crystal & case & method & remark & result \\
\hline
Cl substituting for Ti at the coincidence interface of C54 TiSi2(001) with bcc Ta(110) & one solute atom every 1.18 nm², tantalum strained 1.6% and 0.2% to fit a 6:15 ratio of surface cells at 10.7° rotation, in the setting with a shortest and c longest & DFT (r2SCAN) & not checked against measurements; an idealized interface, with no sites tried inside the Ta; the conductor would break within itself first & fracture-surface segregation energy of a substitutional solute relative to bulk TiSi$_{2}$, solute on the TiSi$_{2}$ side (negative if bound) -6.27 eV \\
Cl substituting for Ti at the coincidence interface of C54 TiSi2(001) with Si-terminated 3C-SiC(111) & area per solute 0.59 nm², commensurate at 3:7 surface cells, twist angle of 10.7°, in-plane strains of 1.6% and 1% in SiC, lattice axes labelled a < b < c & DFT (r2SCAN) & not checked against measurements; an idealized interface, with no sites tried inside the SiC; the two sides sheared, so it depends on the coverage; includes a transfer of charge that parted faces wouldn't have & surface segregation energy from a substitutional site in bulk TiSi$_{2}$ to the SiC fracture surface (negative if favorable) -7.25 eV \\
S substituting for Ti at the coincidence interface of C54 TiSi2(001) with Ti-terminated TiN(111) & one solute atom per 1.38 nm², matched at 7:19 surface cells, rotated by 4.2°, TiN strained by -3.1% and -3.6%, with a the shortest axis and c the longest & DFT (r2SCAN) & not checked against measurements; an idealized interface, with no sites tried inside the TiN; may not be fully relaxed; the host has moments that may be an artifact; the interface was relaxed in a higher electronic state; the conductor would break within itself first & fracture-surface segregation energy of a substitutional solute relative to bulk TiSi$_{2}$, solute on the TiSi$_{2}$ side (negative if bound) -5.58 eV \\
P substituting for Si at the coincidence interface of C54 TiSi2(001) with Ru(0001) & one solute atom every 0.79 nm², ruthenium strained 2% and 1.4% to fit a 1:3 ratio of surface cells at 29.9° rotation, in the setting with a shortest and c longest & DFT (r2SCAN) & not checked against measurements; an idealized interface, with no sites tried inside the Ru; the conductor would break within itself first & fracture-surface segregation energy of a substitutional solute relative to bulk TiSi$_{2}$, solute on the TiSi$_{2}$ side (negative if bound) -0.42 eV \\
Cl substituting for Ti at the metastable form of the coincidence interface of C54 TiSi2(001) with N-terminated wurtzite AlN(000-1) & area per solute 0.79 nm², commensurate at 4:9 surface cells, twist angle of 0.1°, in-plane strains of 2.5% and 1.9% in AlN, lattice axes labelled a < b < c & DFT (r2SCAN) & not checked against measurements; an idealized interface, with no sites tried inside the AlN; the clean interface may be only metastable; a lower, rearranged form isn't counted; the conductor would break within itself first & fracture-surface segregation energy of a substitutional solute relative to bulk TiSi$_{2}$, solute on the TiSi$_{2}$ side (negative if bound) -6.52 eV \\
As substituting for Si at the coincidence interface of C54 TiSi2(001) with two sheets of graphene & one solute atom per 0.59 nm², matched at 1:4 surface cells, rotated by 0.1°, graphene strained by -2.8% and -3.4%, with a the shortest axis and c the longest & r²SCAN+rVV10 & not checked against measurements; an idealized interface, with no sites tried inside the graphene & fracture-surface segregation energy of a substitutional solute relative to bulk TiSi$_{2}$, solute on the TiSi$_{2}$ side (negative if bound) -0.80 eV \\
Ti substituting for Si at the coincidence interface of C54 TiSi2(001) with Ta-terminated WC-type TaN(0001) & one antisite atom in 1.38 nm², cells matched 7:19 at the surfaces, in-plane twist 4.2°, TaN strains -1.2% and -1.8%, abc setting ordered shortest to longest & DFT (r2SCAN) & not checked against measurements; an idealized interface, with no sites tried inside the TaN; the host has moments that may be an artifact; the conductor would break within itself first & E$_{seg}$^FS, antisite from bulk TiSi$_{2}$ to the TiSi$_{2}$ fracture surface (negative = binding) -1.62 eV \\
atom of aluminum in place of titanium at the coherent boundary between the (001) face of C54 TiSi$_{2}$ and the O-terminated (0001) face of α-quartz SiO$_{2}$ & area per solute 0.59 nm², commensurate at 1:1 surface cells, twist angle of 0.1°, in-plane strains of -2.9% and -3.4% in SiO$_{2}$, lattice axes labelled a < b < c & DFT (r2SCAN) & not checked against measurements; an idealized interface, with no sites tried inside the SiO2; the fracture surfaces are metastable; the host has moments that may be an artifact; the conductor would break within itself first; the bare oxygen-rich face may have a lower form & fracture-surface segregation energy of a substitutional solute relative to bulk TiSi$_{2}$, solute on the TiSi$_{2}$ side (negative if bound) -3.16 eV \\